First-principles data

At the PBEsol level, CsKLaBiS<sub>4</sub> (P2/m) (remark: doubtful) shows a mean electron effective mass of 0.44 electron masses.

According to rVV10, C<sub>4</sub>H<sub>8</sub>N<sub>2</sub>O<sub>2</sub>Se (P-1) (remark: doubtful) has a mean electron effective mass of 3.45 electron masses.

At the r2SCAN level, LiSnNO (Pmmn) (with the lattice vectors of LiTiNO) shows a mean electron effective mass of 0.34 electron masses.

According to HSE06, Zr<sub>4</sub>Rh<sub>4</sub>SbAs<sub>3</sub> (P-43m) (-2.25% strain along [001], no Poisson relaxation) (remark: doubtful) has a mean electron effective mass of 0.33 electron masses.